Computed values

formula & symmetry & system & theory & remark & result \\
\hline
Si$_{0.25}$Ge$_{0.75}$(001)-2×1 (clean) & - & band of the Si-H stretch of SiH bonded to two Ge and Si (one mode per cell) at the reacting site after the step BH3(g) → BH2* + H* (at the two atoms of one dimer (bare Si and bare Si)), slab model with a cell area of 2.5 nm² & rev-vdW-DF2 & the product may have lower forms & harmonic frequency 2037 cm-1 \\
amorphous In-Ga-O with In:Ga = 2:1 & - & O atom (neighbours In at 2.05 Å (which has 5 O), In at 2.09 Å (5 O), In at 2.19 Å (6 O); 2.8 Å from the defect) at interstitial H (charge -1; as H on metal; nearest metals Ga at 1.6 Å, In at 2.3 Å, In at 2.9 Å, In at 3.5 Å and In at 3.6 Å) & LAK on r2SCAN geometries & such values missed their lab check; a learned potential made the glass; usually not the lowest form at this charge; includes a lasting rearrangement of the glass; the sign means little, as η is near 1 & nuclear quadrupole coupling constant C_Q of ¹⁷O -4.81 MHz; η (EFG) 0.90 \\
the gas-phase protolysis SiCl2F2 + HF → SiClF3 + HCl & - & - & ωB97X-D3(BJ) & - & first reactant's reacting Si–Cl bond length 2.01 Å; Si–Cl Mayer bond order in the first reactant (reacting bond) 1.27; Hirshfeld charge of Si in the first reactant 0.50 e; internuclear distance of the reacting H–F bond in the second reactant 0.93 Å; MBO(H–F) for the reacting bond in the second reactant 0.97 \\
hydroxylated monoclinic HfO2(-111), with 2.3 terminal OH and 2.3 bridging OH per nm² & - & band of the antisymmetric Mo-O stretch of O bonded to Hf and Mo (2 modes per cell) at the reacting site before the step O-H* + O-MoO2Cl* → (O)2MoO2* + HCl (earlier: MoO2Cl2 binds at O-H and loses Cl as HCl), 1.3 nm² cell & r2SCAN+rVV10 & such values missed their lab check in r2SCAN+rVV10; other bonds also changed, which the equation doesn't show & mean harmonic wavenumber weighted by IR intensity 820 cm-1; ω$_{harm}$ (D in place of H) 824 cm-1 \\
Hf(NMe2)4 adsorbed on fluorinated bixbyite In2O3(111), with 10.1 F per nm² & - & coverage 0.56 × 10¹⁴ cm⁻², molecular state & r2SCAN+rVV10 & the gap nearly closes, so it's sensitive to the cell and method; one of several forms of this termination; a bond of the surface opens & net Bader charge of the adsorbate 0.52 e; vacuum level shift upon adsorption -0.94 eV \\
F-43m GaSb host with silicon incorporated at 1.56% of the gallium lattice positions (2.7×10²⁰ cm⁻³) & - & ordered doping with neutral centers, lattice parameters constrained to undoped r2SCAN+rVV10 values, excluding spin-orbit coupling & DFT (r2SCAN) & not checked against measurements & Fermi level relative to the conduction band minimum in the rigid-band model of the undoped host with the same number of electrons 0.424 eV; electronic density of states at E$_F$ from the undoped band structure, rigidly filled with the same number of conduction electrons 1.9e+21 per eV per cm³ \\
ZrO$_2$:Er (Pca2₁, 6.25% cation-site substitution, 1.56% of O sites vacant for charge balance) & - & (001)-oriented film at 0% epitaxial strain, biaxial, one Zr$_{30}$Er$_2$O$_{63}$ special quasirandom structure, uniform switching through the t-phase & DFT (r2SCAN) & the same calculation in r2SCAN+rVV10 missed its lab check; real films switch at far lower fields & intrinsic coercive field for forward switching, from the steepest slope of the energy path 7.6 MV/cm; intrinsic coercive field from the maximum slope of the switching path, backward 5.7 MV/cm \\
β-Si$_3$N$_4$ (0001) facet functionalized with NH$_2$ at 6.0/nm² and NH at 6.0/nm² & - & N atom (in a molecule with no bond to the surface; bonded to C and W; one of 2 alike) of intact adsorbed W(NtBu)2(NMe2)2, surface concentration Γ = 0.67 nm⁻² & r2SCAN on r2SCAN+rVV10 geometries & - & Bader charge on N in the ground state -1.26 e; Bader charge on core-ionised N, counting the hole's positive charge -1.14 e; gain in QTAIM electron population of the adsorbate due to the core hole (exaggerates the charge transfer) 0.05; spread of initial-state N 1s binding-energy shifts over like sites (maximum minus minimum) 0.08 eV \\
gaseous Cu(acac) & - & name: (acetylacetonato)copper & G0W0@ωB97X-D3(BJ)//ωB97X-D3(BJ) & not checked against measurements & BE of occupied level 13 (levels counted from the highest, degeneracies grouped) 14.5 eV; BE of occupied level 14 (levels counted from the highest, degeneracies grouped) 15.0 eV; BE of occupied level 15 (levels counted from the highest, degeneracies grouped) 16.0 eV; BE of occupied level 16 (levels counted from the highest, degeneracies grouped) 16.3 eV; BE of occupied level 17 (levels counted from the highest, degeneracies grouped) 17.4 eV; BE of occupied level 18 (levels counted from the highest, degeneracies grouped) 19.2 eV \\
extra Rh atom in amorphous SiO$_2$ with one OH group per six Si & - & cell average, taking the minimum-energy configuration from each cell & PBEsol on r2SCAN geometries & not checked against measurements; the glass is a bond-switching model & (2+/1+) double donor level above the valence band 1.01 eV; (1+/0) donor level above the valence band 2.40 eV; acceptor ionization energy (0/1−) 3.59 eV \\
IrSi (iridium monosilicide) & No. 62 & freestanding [010]-oriented nanowire, 1.05 nm in diameter,, 20-atom Ir$_{10}$Si$_{10}$ repeat unit, axial transport at 300 K, atomic-sphere projection & DFT (r2SCAN) & magnetic here, unlike the bulk, perhaps spuriously; functionals differ widely on its moments; its moments gain little, and may vanish with more k-points & ballistic conductance fraction at undercoordinated sites 77.0 % \\
amorphous Ga-Zn-O with Ga:Zn = 2:1 & - & Zn atom (bonded to 4 O; 3.49 Å from the defect) at an O vacancy (charge 0; the missing O was bonded to 2 Ga and 1 Zn; nearest metals Ga at 1.5 Å, Ga at 1.5 Å, Zn at 2.3 Å, Ga at 2.9 Å and Ga at 3.3 Å) & DFT (r2SCAN) & such values missed their lab check; a learned potential made the glass & nuclear quadrupole coupling constant C_Q of ⁶⁷Zn -19.2 MHz; η (EFG) 0.70 \\